| compound | space group | case | method | remark | result |
|---|---|---|---|---|---|
| tetragonal P42/nmc Hf0.5Zr0.5O2 with La substituting 6.25% of the cation sites and charge-compensating vacancies on 1.56% of the O sites | - | film constrained in plane to the (001) net of the polar phase, biaxially strained by -2%, own lowest-energy orientation, alloy modeled by one Hf15Zr15La2O63 SQS | DFT-PBEsol | not checked against measurements | calculated band gap (counting any defect levels) 3.88 eV |
| clean Ru(0001) surface | - | reaction Hf(NMe2)4 → C8H23HfN4* + H* (by C-H scission; Hf(NMe2)4 = tetrakis(dimethylamido)hafnium) at a full inhibitor layer of benzotriazole (bound by benzotriazole → C6H5N3*; 1.9 per nm²), less one molecule per cell,, cell footprint 1.57 nm², gas pressure set to 10 Pa | transition-state theory on rev-vdW-DF2//r2SCAN+rVV10 | not checked against measurements; with estimated vibrations | Arrhenius activation energy of the reaction from the adsorbed state (250 °C) 0.34 eV; log10 of the rate constant of the reaction from the adsorbed state in s⁻¹ (250 °C) 9.8; log10 of the reverse rate constant in s⁻¹ (250 °C) 5.8; log10 of the reaction probability per collision (250 °C) 0.0 |
| amorphous In-Zn-O with In:Zn = 1:2 | - | In atom (with a share of the trapped electrons; neighbours O at 2.10, 2.15, 2.25 and 2.30 Å; nearest metal In at 2.84 Å; 1.83 Å from the defect) at an O vacancy (charge 0; the missing O was bonded to 4 In; nearest metals In at 1.7 Å, In at 1.8 Å, In at 2.5 Å, Zn at 2.9 Å and In at 2.9 Å) | DFT-r2SCAN | not checked against measurements; a learned potential made the glass; includes a lasting rearrangement of the glass; with the core hole its sign may differ | initial-state In 1s binding-energy shift (relative to its element's mean in the defect-free film) 0.78 eV; initial-state In 1s binding-energy shift (relative to the same atom without the defect) 0.35 eV |
| anatase (TiO2) | - | substitutional Cu impurity at the Ti site (Cu_Ti), charge -1, spin 1, about D2d symmetry, nucleus: Cu with 6 O at 1.96 to 1.99 Å, part of the defect and with the most spin | r2SCAN on HSE06 geometries | transition-metal guests' couplings missed their lab check; the orbital term is left out, and may be large | axial ⁶³Cu hyperfine coupling b (A∥ = a + 2b) -3.53 MHz |
| H-terminated Si(100)-(2×1) (one H per dimer atom) | - | Cl atom (bonded to Ga; one of 3 alike) of intact adsorbed GaCl3, at a coverage of 0.85/nm² | r2SCAN ΔSCF on r2SCAN+rVV10 geometries | its lab check passed, but had no case like this; at best metastable, as a reacted form is lower | core-level Cl 2p3/2 binding energy (from the vacuum level of the adsorbate-free surface, calibrated to one measured line) 203.80 eV |
| (N2)_i in a-Ga2O3 | - | void-adjacent site where it sits as molecular N2 in charge state 0, neither N bonded to a metal, EF at the CBM, relative to N2 gas | DFT-HSE06 | a learned potential made the glass; not checked against measurements; without dispersion; one site in one model | formation energy (charge 0) 1.52 eV |
| cubic C | Fd-3m, #227 | Bi substitutional (Bi_C), charge state +1 | HSE06 (partly with r2SCAN force constants) + T-matrix | not checked against measurements; from a small supercell, whose images affect the defect strongly | resonant phonon-scattering frequency 5.0 THz |
| amorphous SiO2 surface bearing 4.1 OH per square nanometre | - | etch step (*O)2SiF(OH) + HF(g) → (*O)2SiF2 + H2O(g) (HF replacing OH), site with one Si atom initially bonded to one F (1.59 Å) and three O (1.59, 1.61, 1.63 Å), 1.45 nm² surface cell | rev-vdW-DF2//r2SCAN+rVV10 | r2SCAN+rVV10 missed its lab check on barriers; one patch of a glass that a learned potential made; one site of one small amorphous model; the reference surface relaxed to a lower form; the surface is metastable, as it has a lower form | activation barrier (from the adsorbed state) 0.86 eV; transition-state energy (relative to the separated reactants) 0.40 eV; reverse barrier (from an intermediate) 0.93 eV |
| aqueous Si(OH)3-OSi(OH)3 + OH⁻ reaction (Si–O cleavage, SiO2 cluster model) | - | 1 further explicit water, etchant at 1 mol/L, associative path | DLPNO-CCSD(T)/CBS//B3LYP-D4 plus ωB97M-V/SMD solvation | this method missed its lab check; the change with temperature is unreliable; with so few waters the separated reactants lie too high, so the etchant seems too reactive | log10 of the Eyring rate per bond in s⁻¹ (80 °C, 1 mol/L of etchant) 4.6 |
| Si32P4O74 model of phosphosilicate glass with one phosphorus atom per eight silicon atoms | - | reaction P-O + NH3 → P-NH2 + H-O of one molecule with one P-O bond, one typical scissile bond of 1.57 Å, first coordination shell of the attacked P: 4 O, of the leaving O: 1 P and 1 Si subtending 134° | r2SCAN on r2SCAN+rVV10 geometries | not checked against measurements; the glass is a bond-switching model | energy of the molecule beside the bond before it reacts (relative to the free gas and the empty glass) -0.22 eV |
| AlN | - | substitutional Hg impurity at the Al site (Hg_Al), M_tot = 2 μ_B at q = +1, M_tot = 1 μ_B at q = 0 | DFT-HSE06 | such barriers missed their lab check, and real ones can be far lower | Marcus capture barrier (hole capture at charge 0) 0.00 eV |
| gas-phase dissociative ionization e⁻ + InMeEt → InMe + C2H5⁺ + 2 e⁻ | - | - | r2SCAN-D4//ωB97X-D3(BJ) | not checked against measurements | thermochemical threshold energy at 0 K 9.13 eV |